r²SCAN+U fit to orders run on orthorhombic nickel arsenate, transition: either finished: Curie-Weiss temperature by the fit to orders = -19 K